First-principles data

compound; space group; functional; remark; formation energy from the elements [eV/atom]
Au3In2Sn; P21/m; r²SCAN; doubtful: it includes the strain energy of another functional's geometry; -0.2